Simulation summary

With HSE06 on r2SCAN geometries, we obtain for an O atom (bonded to 2 In and 2 Zn; 3.05 Å from the defect) (the lower in coupling of 2 such) at an O vacancy (charge 0; the missing O was bonded to 1 In, 1 Ga and 2 Zn; nearest metals In at 1.5 Å, Zn at 2.2 Å, Zn at 2.3 Å, Ga at 2.7 Å and Zn at 3.5 Å) in amorphous In-Ga-Zn-O (In:Ga:Zn = 1:1:2) (remark: such values missed their lab check; a learned potential made the glass) a ¹⁷O QCC (C_Q) of 1.57 MHz.

With r2SCAN with semicore states, we obtain for an O atom (bonded to 1 In, 1 Ga and 2 Zn at 1.84 to 2.20 Å) in amorphous InGaZnO4 (cooled at 270 K/ps) (defect-free, quenched sample 2) (remark: such values missed their lab check; a learned potential made the glass) a ¹⁷O QCC (C_Q) of -3.03 MHz.

Calculations on an O atom (bonded to 1 Ga and 3 Zn at 1.89 to 2.08 Å) in gallium zinc oxide (amorphous, 1 Ga per 5 Zn) (melt-quench model no. 2, without defects) with r2SCAN with semicore states (remark: such values missed their lab check; a learned potential made the glass) yield a ¹⁷O QCC (C_Q) of -2.22 MHz.

Calculations on an O atom (bonded to 1 In, 1 Ga and 2 Zn; 3.76 Å from the defect) at interstitial H (charge -1; as a hydroxyl; nearest metals Ga at 2.3 Å, Zn at 2.4 Å, Zn at 2.7 Å, Zn at 2.8 Å and In at 3.0 Å) in amorphous In-Ga-Zn-O (In:Ga:Zn = 1:3:6) with r2SCAN (remark: such values missed their lab check; a learned potential made the glass; metals trap two of the electrons, and in HSE06 such forms are almost never as stable as charge +1; the sign means little, as η is near 1) yield a ¹⁷O QCC (C_Q) of -1.40 MHz and an EFG tensor asymmetry of 0.99.

Calculations on an O atom (bonded to 4 In; 2.75 Å from the defect) at an O vacancy holding two H (charge +2; as one H on metal and a hydroxyl; the missing O was bonded to 4 In; nearest metals In at 2.1 Å, In at 2.2 Å, In at 2.3 Å, In at 2.3 Å and In at 3.4 Å) in amorphous In-Ga-Zn oxide (In:Ga:Zn = 10:1:1) with r2SCAN (remark: such values missed their lab check; a learned potential made the glass) yield a ¹⁷O QCC (C_Q) of -1.42 MHz and an EFG tensor asymmetry of 0.88.

With r2SCAN, we obtain for an O atom (bonded to 2 Ga; to 3 Ga without the defect; 2.11 Å from the defect) at an O vacancy (charge +2; the missing O was bonded to 3 Ga; nearest metals Ga at 1.9 Å, Ga at 2.0 Å, Ga at 2.1 Å, Ga at 2.7 Å and Ga at 2.9 Å) in a-Ga<sub>2</sub>O<sub>3</sub> (remark: such values missed their lab check; a learned potential made the glass) a ¹⁷O QCC (C_Q) of 5.00 MHz and an EFG tensor asymmetry of 0.66.

Calculations on an O atom (bonded to 1 In and 2 Ga at 1.85 to 2.28 Å) in amorphous In-Ga-Zn-O (In:Ga:Zn = 1:3:2) (melt-quench model no. 4, without defects) with r2SCAN with semicore states (remark: such values missed their lab check; a learned potential made the glass) yield a ¹⁷O QCC (C_Q) of 5.16 MHz.

Calculations on an O atom (bonded to 3 Ga at 1.87 to 1.95 Å) in amorphous In-Ga-Zn oxide (In:Ga:Zn = 2:2:1) (defect-free, quenched sample 7) with LAK on r2SCAN geometries (remark: such values missed their lab check; a learned potential made the glass) yield a ¹⁷O QCC (C_Q) of 6.09 MHz.

Calculations on an O atom (bonded to 1 In and 3 Zn; 2.84 Å from the defect) at an O vacancy (charge +2; the missing O was bonded to 2 In and 2 Zn; nearest metals Zn at 2.4 Å, In at 2.4 Å, In at 2.4 Å, Zn at 2.9 Å and Zn at 3.4 Å) in amorphous In-Ga-Zn-O (In:Ga:Zn = 1:1:4) with r2SCAN (remark: such values missed their lab check; a learned potential made the glass; the sign means little, as η is near 1) yield a ¹⁷O QCC (C_Q) of 3.27 MHz and an EFG tensor asymmetry of 0.91.

Calculations on an O atom (bonded to 1 Ga and 3 Zn; 3.31 Å from the defect) at an O vacancy (charge +2; the missing O was bonded to 2 In and 1 Zn; nearest metals In at 2.1 Å, In at 2.4 Å, Zn at 2.7 Å, Ga at 3.1 Å and Zn at 3.4 Å) in amorphous In-Ga-Zn-O (In:Ga:Zn = 2:1:2) with HSE06 on r2SCAN geometries (remark: such values missed their lab check; a learned potential made the glass) yield a ¹⁷O QCC (C_Q) of -1.42 MHz.

Calculations on an O atom (bonded to 2 In and 2 Ga; 2.91 Å from the defect) at an O vacancy holding one H (charge +1; as H on metal; the missing O was bonded to 2 In and 2 Ga; nearest metals Ga at 1.8 Å, Ga at 2.2 Å, In at 2.3 Å, In at 2.7 Å and Ga at 3.5 Å) in indium gallium oxide (amorphous, 1 In per 2 Ga) with r2SCAN (remark: such values missed their lab check; a learned potential made the glass; includes a lasting rearrangement of the glass) yield a ¹⁷O QCC (C_Q) of -2.97 MHz and an EFG tensor asymmetry of 0.32.

With HSE06 on r2SCAN geometries, we obtain for an O atom (bonded to 1 In and 3 Zn; 3.14 Å from the defect) at interstitial H (charge +1; as a hydroxyl; nearest metals Zn at 2.1 Å, Zn at 2.4 Å, In at 2.6 Å, In at 2.7 Å and Zn at 2.7 Å) in indium zinc oxide (amorphous, 1 In per 3 Zn) (remark: such values missed their lab check; a learned potential made the glass; includes a lasting rearrangement of the glass) a ¹⁷O QCC (C_Q) of -1.09 MHz.

With LAK on r2SCAN geometries, we obtain for an O atom (bonded to 4 In; 2.63 Å from the defect) at interstitial H (charge -1; as a hydroxyl; nearest metals In at 2.5 Å, In at 2.7 Å, In at 2.7 Å, In at 2.7 Å and In at 2.8 Å) in indium gallium oxide (amorphous, 3 In per 1 Ga) (remark: such values missed their lab check; a learned potential made the glass; it may ionize in a larger cell; metals trap two of the electrons, and in HSE06 such forms are almost never as stable as charge +1) a ¹⁷O QCC (C_Q) of 2.81 MHz.

Calculations on an O atom (bonded to 2 In and 2 Zn; 3.73 Å from the defect) at an O vacancy (charge 0; the missing O was bonded to 2 In and 2 Zn; nearest metals In at 2.0 Å, Zn at 2.0 Å, Zn at 2.1 Å, In at 2.4 Å and Zn at 3.4 Å) in indium zinc oxide (amorphous, 1 In per 2 Zn) with r2SCAN (remark: such values missed their lab check; a learned potential made the glass; it may ionize in a larger cell) yield a ¹⁷O QCC (C_Q) of -3.55 MHz and an EFG tensor asymmetry of 0.46.

Calculations on an O atom (bonded to 4 In; 3.05 Å from the defect) at interstitial H (charge -1; as H on metal; nearest metals In at 1.9 Å, In at 2.0 Å, In at 2.9 Å, In at 3.1 Å and In at 3.1 Å) in a-In<sub>2</sub>O<sub>3</sub> with HSE06 on r2SCAN geometries (remark: such values missed their lab check; a learned potential made the glass; usually not the lowest form at this charge) yield a ¹⁷O QCC (C_Q) of 2.63 MHz.

Calculations on an O atom (bonded to 3 In and 1 Zn at 1.96 to 2.20 Å) in amorphous In-Ga-Zn-O (In:Ga:Zn = 5:1:3) (melt-quench model no. 1, without defects) with LAK on r2SCAN geometries (remark: such values missed their lab check; a learned potential made the glass) yield a ¹⁷O QCC (C_Q) of 1.18 MHz.

Calculations on an O atom (bonded to 3 In and 1 Zn; 3.04 Å from the defect) at an O vacancy (charge +2; the missing O was bonded to 1 In and 2 Zn; nearest metals Zn at 2.2 Å, Zn at 2.3 Å, In at 2.4 Å, Zn at 3.1 Å and In at 3.1 Å) in amorphous In-Ga-Zn oxide (In:Ga:Zn = 2:1:3) with LAK on r2SCAN geometries (remark: such values missed their lab check; a learned potential made the glass) yield a ¹⁷O QCC (C_Q) of 2.21 MHz.

Calculations on an O atom (bonded to 3 In and 1 Ga at 2.11 to 2.22 Å) in indium gallium oxide (amorphous, 2 In per 1 Ga) (melt-quench model no. 2, without defects) with HSE06 on r2SCAN geometries (remark: such values missed their lab check; a learned potential made the glass) yield a ¹⁷O QCC (C_Q) of -1.99 MHz.

With LAK on r2SCAN geometries, we obtain for an O atom (bonded to 3 In at 2.03 to 2.12 Å) in amorphous In-Ga-Zn-O (In:Ga:Zn = 2:1:1) (melt-quench model no. 6, without defects) (remark: such values missed their lab check; a learned potential made the glass) a ¹⁷O QCC (C_Q) of 3.75 MHz.

Calculations on an O atom (bonded to 1 In and 3 Zn; 2.56 Å from the defect) at interstitial H (charge -1; as H on metal; nearest metals In at 1.9 Å, Zn at 1.9 Å, Zn at 3.0 Å, In at 3.1 Å and In at 3.3 Å) in amorphous In-Ga-Zn-O (In:Ga:Zn = 5:1:6) with LAK on r2SCAN geometries (remark: such values missed their lab check; a learned potential made the glass; usually not the lowest form at this charge) yield a ¹⁷O QCC (C_Q) of -1.45 MHz.

With LAK on r2SCAN geometries, we obtain for an O atom (bonded to 2 In and 1 Ga; 2.79 Å from the defect) at an O vacancy holding one H (charge +1; as H on metal; the missing O was bonded to 3 In and 1 Ga; nearest metals In at 2.2 Å, In at 2.2 Å, In at 2.3 Å, Ga at 2.4 Å and In at 3.1 Å) in amorphous In-Ga-Zn-O (In:Ga:Zn = 4:1:1) (remark: such values missed their lab check; a learned potential made the glass) a ¹⁷O QCC (C_Q) of 4.10 MHz.

Calculations on an O atom (bonded to 3 In and 1 Ga; 3.12 Å from the defect) at interstitial H (charge +1; as a hydroxyl; nearest metals In at 2.7 Å, In at 2.8 Å, In at 2.9 Å, In at 2.9 Å and In at 3.0 Å) in amorphous In-Ga-Zn oxide (In:Ga:Zn = 2:3:1) with HSE06 on r2SCAN geometries (remark: such values missed their lab check; a learned potential made the glass) yield a ¹⁷O QCC (C_Q) of 2.60 MHz.